Computed values

Compound	Space group	Case	Functional	Remark	Result
glassy InGaZnO₄	-	O atom (neighbours Ga at 1.81 Å (which has 4 O), Zn at 1.94 Å (4 O), Zn at 2.01 Å (3 O), Zn at 2.46 Å (5 O); 2.49 Å from the defect) at interstitial H (charge -1; as H on metal; nearest metals Zn at 1.7 Å, Zn at 1.8 Å, Ga at 3.0 Å, Ga at 3.0 Å and Zn at 3.2 Å)	LAK ΔSCF on r²SCAN geometries	not checked against measurements; a learned potential made the glass; usually not the lowest form at this charge; without the cell's charged background, about 0.2 eV higher per unit of positive charge	core-electron binding energy shift ΔCEBE of O 1s from the O mean in the defect-free film -0.55 eV
amorphous In-Ga-Zn oxide (In:Ga:Zn = 10:1:1)	-	O atom (neighbours In at 2.12 Å (which has 5 O), In at 2.14 Å (5 O), In at 2.20 Å (5 O), Zn at 2.32 Å (5 O)), defect-free, quenched sample 1	r²SCAN ΔSCF	not checked against measurements; a learned potential made the glass	core-electron binding energy shift ΔCEBE of O 1s from the O mean in the defect-free film 0.23 eV
MgO	Fm3̄m	Ga-for-Mg substitution, charge +1, atom: O with 1 Ga at 2.03 Å and 5 Mg at 2.12 to 2.20 Å, 2.0 Å from the defect	r²SCAN ΔSCF	such values missed their lab check	O 1s XPS chemical shift relative to the defect-free host 0.75 eV; initial-state O 1s binding-energy shift with respect to the pristine crystal 0.98 eV; screening contribution to the O 1s binding-energy shift with respect to the pristine crystal -0.23 eV
In-Ga-Zn oxide (amorphous, 1:3:2 metal atomic ratio)	-	O atom (of a hydroxyl; neighbours Ga at 1.90 Å (which has 4 O), Ga at 1.96 Å (4 O); H at 0.991 Å; 0.99 Å from the defect) at interstitial H (charge -1; as a hydroxyl; nearest metals Ga at 2.4 Å, Ga at 2.5 Å, Ga at 2.5 Å, Ga at 2.7 Å and In at 3.3 Å)	HSE06 ΔSCF on r²SCAN geometries	a learned potential made the glass; it may ionize in a larger cell; metals trap two of the electrons, and in HSE06 such forms are almost never as stable as charge +1; without the cell's charged background, about 0.2 eV higher per unit of positive charge	core-electron binding energy shift ΔCEBE of O 1s from the O mean in the defect-free film 1.32 eV